Computed values

Calculations on Zn8TiSn15O40 (space group Cm) with HSEsol yield a formation enthalpy of -1.73 eV atom⁻¹. With BEEF-vdW, we obtain for ThMg$_{15}$ (space group P-6m2) a formation enthalpy of 0.04 eV atom⁻¹. With r2SCAN+rVV10, we obtain for Ba$_{3}$InSe$_{4}$Cl (space group I4/mcm) a formation enthalpy of -2.06 eV atom⁻¹. Calculations on ZrSi$_{26}$C$_{27}$ (space group F-43m) with r2SCANh yield a formation enthalpy of -0.27 eV atom⁻¹. With r²SCAN, we obtain for In$_{8}$Ir(PF$_{6}$)$_{7}$F$_{6}$ (space group P-1) a formation enthalpy of -2.52 eV atom⁻¹. Calculations on AgAlSnTe$_{4}$ (space group I-4) with r2SCAN+rVV10 yield a formation enthalpy of -0.30 eV atom⁻¹. With r2SCANh, we obtain for Cu$_{16}$MgHg$_{7}$Ge$_{8}$S$_{32}$ (space group Cm) a formation enthalpy of -0.46 eV atom⁻¹. Calculations on NASICON-type BaTi$_{4}$(PO$_{4}$)$_{6}$ with HSE06 yield a formation enthalpy of -2.77 eV atom⁻¹. Calculations on MoRu$_{7}$ (space group P-6m2) with r²SCAN yield a formation enthalpy of -0.04 eV atom⁻¹. Calculations on Sr$_{2}$Mg$_{2}$P$_{3}$ (space group C2/m) with r²SCAN yield a formation enthalpy of -1.15 eV atom⁻¹. Calculations on PbZr$_{8}$Ge$_{7}$O$_{32}$ (space group I-4) (spin polarisation off) with HSE06 yield a formation enthalpy of -2.58 eV atom⁻¹. Calculations on SrGa$_{4}$O$_{7}$ (space group C2/c) with r²SCAN yield a formation enthalpy of -2.30 eV atom⁻¹. Calculations on Ag7CuAl8O16 (space group P-6m2) with HSE06 yield a formation enthalpy of -2.04 eV atom⁻¹. Calculations on Y$_{3}$BiCu$_{4}$W$_{8}$O$_{32}$ (space group C2) with HSE06 yield a formation enthalpy of -2.15 eV atom⁻¹. With LDA, we obtain for lutetium pyrogermanate (space group C2/m) a formation enthalpy of -2.88 eV atom⁻¹. Calculations on ScTiVO$_{4}$ (space group P4$_{3}$22) with r2SCAN+U yield a formation enthalpy of -3.08 eV atom⁻¹. Calculations on Sr$_{3}$Hg$_{3}$Bi$_{4}$ (space group I-43d) with r2SCAN+rVV10 yield a formation enthalpy of -0.65 eV atom⁻¹. Calculations on Cs$_{2}$TcI$_{4}$Cl$_{2}$ (space group I4/mmm) with r2SCAN+rVV10 yield a formation enthalpy of -1.24 eV atom⁻¹. Calculations on osbornite (titanium nitride) with PBEsol yield a formation enthalpy of -1.92 eV atom⁻¹. Experiment gives it a formation enthalpy of -80.5 kcal/mol (face-centred cubic). With r2SCAN+rVV10, we obtain for AgPN$_{2}$ (space group I-42d) a formation enthalpy of -0.23 eV atom⁻¹. With r²SCAN, we obtain for Zr$_{6}$Ru$_{7}$Ga$_{16}$ (space group Fm-3m) a formation enthalpy of -0.52 eV atom⁻¹. Calculations on LaNiAs (space group P63/mmc) with r²SCAN yield a formation enthalpy of -1.18 eV atom⁻¹. With r²SCAN, we obtain for Hf$_{36}$P (space group P-3m1) (spin polarisation off) a formation enthalpy of -0.05 eV atom⁻¹. With r2SCAN+rVV10, we obtain for La$_{2}$Sc$_{3}$Ga$_{4}$ (space group P2$_{1}$/c) a formation enthalpy of -0.67 eV atom⁻¹.